Computed values

Task: estimate the the study of doping limits (r2SCAN, against HSE06's band edges) result for CuGaSi2P4 in I-42m.
Answer: p-type Fermi level limit above Ev 0.23 eV and n-type dopability limit below the conduction-band minimum (CBM) 0.27 eV

Q: What does r²SCAN give for Rb7LiPb8O12 in No. 1?
A: The density is 6.03 g/cc, the energy relative to competing phases is 28 meV per atom and the E_coh is 3.63 eV per atom.